## SnMgK2Te4 [#121]
GW (G0W0@r²SCAN) results
calculated smallest direct gap: 2.414 eV

## β-ZrSi, Hf substituting for Zr (Hf_Zr), 1 in 12
DFT (r2SCAN) results
substitution energy: 0.3 eV

## In4Ga4SeTe7 [Pm], neutral In-on-Ga antisite (site 2 of 4), 32-atom cell, from the pure elements
HSE06+D3(BJ) results
remark: doubtful: it includes the strain energy of another functional's geometry
formation energy: -0.1 eV

## Nb4BaO6 [#123], B substituting for O (B_O) (6-fold site), 1 in 24
r²SCAN+D3(BJ) results
substitution energy: 7.2 eV

## CuPt2Y(100) surface [#139], 6.1 Å film
DFT (r2SCAN) results
remark: doubtful
density of states within about 0.2 eV of the Fermi level: 0.449 states/eV per atom

## In2SnBi2 [C2/m], Tl substituting for In (2-fold site), 1 in 12
hybrid DFT (HSE06) results
substitution energy: 0.0 eV

## Sn3PtRu2Mg3 [#189]
DFT (PBEsol) results
remark: doubtful
density of states within about 0.2 eV of the Fermi level: 0.483 states/eV per atom

## RuLaCa2O6 [#7], Na substituting for Ca (Na_Ca) (6-fold site), 1 in 8
HISS results
remark: not the ground state
calculated gap between filled and empty levels: 1.696 eV
net spin moment of the cell: 11 μB
largest spin moment on one atom: 1.952 μB

## Y2Rh3PdGa4 [C222], La substituting for Y, 1 in 6
DFT (PBEsol) results
substitution energy: 0.0 eV

## Ga4PdPtSc2 [#38]
DFT (r2SCAN) results
volume: 17 Å³ per atom

## Ni5Co4Fe3 [#10], neutral Ni vacancy (V_Ni) (site 1 of 3), 24-atom cell
PBEsol+DMFT results
largest lasting moment of a d shell in the paramagnet: 2.407 μB
largest instantaneous moment of a d shell: 2.681 μB

## MnMg2CaSe4 [#69], neutral Mn vacancy (V_Mn), 32-atom cell, from the pure elements
DFT (PBEsol) results
formation energy: 0.9 eV

## ordered PtCoSi0.5Ge0.5 [#99], Ga substituting for Si (Ga_Si), 1 in 4
DFT (r2SCAN) results
lattice constant a: 3.599 Å
lattice constant c: 6.179 Å
mean distance from the doped site to its 9 nearest neighbours: 2.527 Å
change in volume per atom: 1.261 %

## SrRaBr4 [#166], neutral Sr self-interstitial (Sr_i), 24-atom cell
DFT (r2SCAN) results
largest shift of a host atom: 0.174 Å

## AgCa2 [#139]
DFT (PBEsol) results
lowest optical phonon at the zone centre (negative if imaginary): 112.7 cm⁻¹

## Hf5Cu3 [P4/mmm], neutral Cu-on-Hf antisite (8-fold site), 32-atom cell
optPBE-vdW results
density of states within about 0.4 eV of the Fermi level: 0.737 states/eV per atom

## ZnPt2Y [#123], neutral Pt on the Y site (Pt_Y), 32-atom cell, from the pure elements
DFT (PBEsol) results
formation energy: 2.4 eV

## Ti3Fe2Pd, (110) film, about 8 Å thick (on the ordered crystal's own axes), with Mn for the outermost Fe
DFT (PBEsol) results
work function: 4.5 eV

## Ti5Se8 [C2/m], neutral B interstitial, 26-atom cell
DFT (PBEsol) results
density of states within about 0.4 eV of the Fermi level: 0.599 states/eV per atom

## MgLaNi2Si2 [P-3m1], (11-20) surface, 8.2 Å film
MS-B86bl results
density of states within about 0.2 eV of the Fermi level: 0.741 states/eV per atom

## BaGeAs2 [#122]
r²SCAN+D3(BJ)-ATM results
mean electron effective mass: 0.33 electron masses

## PtNi2F8, film with its surfaces parallel to the (001) planes, about 8 Å thick (on the ordered crystal's own axes), with H for the outermost F
HISS results
largest spin moment on one atom: 1.821 μB

## La4CoBi2 [I4/mmm], (100) surface, 7.4 Å film
HISS results
density of states within about 0.2 eV of the Fermi level: 0.677 states/eV per atom

## PdGeS [#29], neutral S vacancy (V_S), 24-atom cell
DFT (r2SCAN) results
mean outward shift of the defect site's first shell of neighbours: 0.103 Å
largest shift of a host atom: 0.327 Å

## Al3Co2Rh(110) surface [#123], 6.1 Å film
DFT (PBEsol) results
density of states within about 0.2 eV of the Fermi level: 0.741 states/eV per atom

## H6PNO4 [#122], Ge substituting for P (Ge_P), 1 in 4
hybrid DFT (HSE06) results
net spin moment of the cell: 1 μB

## ordered Cd0.8Hg0.2Te(100) surface [#119], 9.2 Å film
DFT (r2SCAN) results
surface energy: 0.2 J/m²

## Cd2OSe(100) surface [#36], 7.5 Å film
r²SCAN+D3(BJ)-ATM results
ionization potential: 6.1 eV

## AgScSe2 [#113], S substituting for Se (S_Se), 1 in 16
PBEsol0 results
calculated widest gap near the Fermi level: 2.016 eV
calculated gap between filled and empty levels: 2.016 eV

## MnCa3N3 [#63], neutral N vacancy (V_N) (6-fold site), 56-atom cell
r²SCAN+rVV10 results
remark: doubtful
net spin moment of the cell: 0.994 μB

## TiWNi2Si2 [P21/m], (010) surface, 7.2 Å film
GAM results
work function: 4.4 eV

## MgTl2SiTe4 [I-42m]
GW (G0W0@r²SCAN) results
calculated widest gap near the Fermi level: 1.171 eV
calculated gap between filled and empty levels: 1.171 eV